crystal; space group; system; functional; remark; result; lab value
GeTe; -; (11-20) film, ca. 13 Å thick, outermost germanium exchanged for cadmium; DFT (PBE); -; calculated E_g (direct) 0.930 eV; -
trigonal ordered Mg₀.₅Zn₀.₅O(112̄0) slab; P3m1; 9.9 Å thick film; rigid-ion Morse (force field); -; E_surf 1.3 J m-2; -
C49 TiSi₂(001) slab; Cmcm; 3.6 Å thick film; DFT (PBEsol); -; work function Φ 4.4 eV; TiSi2 (Fddd): work function = 4 eV (approximate mid-value of reported values)
rhombohedral SnZnAsSb(112̄0) slab; R3m; 6.4 Å thick film; DFT (PBEsol); doubtful; N(E) within ~0.2 eV of E_F 0.267 states/eV per atom; -
tetragonal hafnium niobium carbide (HfNbC₂); P4/mmm; -; DFT (PBEsol); -; "length of lattice vector a 3.199 Å; cell parameter along the c axis 4.520 Å"; -
rhombohedral intermetallic AuAg(101̄0) slab; R3̄m; 5.9 Å thick film; SevenNet-0 (machine-learned potential); -; E_surf 0.8 J m-2; -
Ge2SiC; Pmn21; (100) surface, 9.3 Å film; DFT (PBEsol); -; E_surf 1.4 J m-2; -
trigonal ordered Ga₀.₅Al₀.₅As(112̄0) slab; P3m1; 10.0 Å thick film; HSEsol; -; calculated E_g (direct) 2.254 eV; -
hexagonal indium aluminum carbide (InAl₃C₃); P6̄m2; nitrogen on the carbon site (N_{C}) (4-fold site), 1 out of 12; SCAN; doubtful: it includes the strain energy of another functional's geometry; substitutional energy -2.9 eV; -
tetragonal cobalt sulfide (Co₉S₈); I4/mmm; zinc on the cobalt site (Zn_{Co}) (7-fold site), 1 out of 18; r2SCAN meta-GGA; doubtful: it includes the strain energy of another functional's geometry; substitutional energy 0.9 eV; -
triclinic scandium tantalum niobium oxide (Sc₂TaNbO₈); P1; -; HSE06 hybrid DFT; -; calculated band gap 4.2 eV; -
Ir2Cl3Br3; Pm; -; PBE0@PBE; -; "calculated largest energy gap near the Fermi level 3.193 eV; calculated energy of the lowest unoccupied state relative to the highest occupied state 3.193 eV"; -
monoclinic Hf₂P₃I₃; Pm; -; PBE+D3(BJ); -; "length of lattice vector a 5.870 Å; cell parameter along the b axis 3.805 Å; cell parameter along the c axis 9.084 Å; volumetric mass density 6.846 g/cc; mean distance to the closest neighbouring atom 2.625 Å; lattice angle β of the conventional cell 96.85 deg"; -
cubic barium strontium hafnium oxide (BaSrHf₂O₆); Fm3̄m; -; DFT (PBE); doubtful; orientationally averaged effective hole mass (harmonic average) 1.268 mₑ; -
orthorhombic tridymite (SiO₂); C222₁; (110) slab, 4.4 Å thick film; DFT-LDA; -; calculated band gap 5.9 eV; bulk SiO2 (quartz, P3121): band gap = 9.0 eV (approximate)
tetragonal In₃PAs₂(100) slab; I4̄m2; 8.5 Å thick film; DFT (PBEsol); -; E_vac − E_VBM 5.0 eV; -
trigonal ordered In₀.₅Al₀.₅As(112̄0) slab; P3m1; 10.4 Å thick film; MS2; -; E_vac − E_VBM 5.3 eV; -
tetragonal lanthanum bismuth oxide (La₂BiO₂); I4/mmm; (100) slab, 8.2 Å thick film; DFT (PBE); -; work function Φ 2.8 eV; -
cubic Co(110) slab; Fm3̄m; 6.1 Å thick film; DFT (PBE); -; "N(E) within ~0.2 eV of E_F 1.156 states/eV per atom; near-E_F spin polarization -73.72 %; largest single-site spin moment (m_max) 1.857 μ_B"; -
Lu4P2S3; P-6m2; Ge substituting for P (site 2 of 2), 1 in 6; PET-OMat-S (machine-learned potential); -; substitutional energy 1.1 eV; -
Mo₄SeS₃Te₄; -; neutral vacancy on the molybdenum sublattice (V_{Mo}) (next to 2 S, 1 Se and 3 Te) in a sheet, 36-atom supercell; HSE06 hybrid DFT; doubtful; electron affinity 5.3 eV; -
monoclinic hafnium tin selenide (HfSn₂Se₆); C2/m; sheet, 1L nanosheet; PBE+D3(BJ); -; orientationally averaged effective hole mass (harmonic average) 0.277 mₑ; -
hexagonal close-packed Zr; -; -; r2SCAN meta-GGA; -; N(E) within ~0.4 eV of E_F 1.029 states/eV per atom; -
HfZr; P-6m2; -; DFT-LDA; doubtful: it includes the strain energy of another functional's geometry; E_f 0.0 eV atom⁻¹; -
orthorhombic tantalum vanadium carbide (Ta₂VC₃); Immm; (001) slab, 9.1 Å thick film; DFT (PBE); -; N(E) within ~0.2 eV of E_F 0.557 states/eV per atom; -
cubic zinc telluride (ZnTe); F4̄3m; -; HSE06@PBE; -; calculated band gap 1.9 eV; band gap = 2.25 eV (sphalerite, at Γ)
trigonal HfSTe; P3m1; sheet, 4L; rev-vdW-DF2; -; N(E) within ~0.2 eV of E_F 0.134 states/eV per atom; -
hexagonal nickel molybdenum phosphide (NiMoP₂); P6₃/mmc; -; optB88-vdW; -; N(E) within ~0.2 eV of E_F 0.311 states/eV per atom; -
cubic BP; -; sulfur on the phosphorus site (S_{P}), 1 out of 27; DFT (PBEsol); doubtful; substitutional energy 1.5 eV; -
monoclinic Si₅C₃; Pm; neutral vacancy on the silicon sublattice (V_{Si}) (site 3 of 5), 32-atom supercell; DFT (PBEsol); doubtful: a label or description may not fit the structure that was computed; average displacement of first-nearest-neighbor atoms away from the defect site 0.238 Å; -
monoclinic ordered Ge₀.₅Si₀.₅O₂(010) slab; P2₁/c; 8.7 Å thick film; DFT (PBE); -; "mean distance to the closest neighbouring atom 1.775 Å; z_max − z_min of the slab's atomic positions 8.448 Å; min. internuclear distance 1.714 Å"; -
Al4P2AsSb; R3m; (11-20) surface, 10.1 Å film; DFT-LDA; -; electron affinity 4.7 eV; -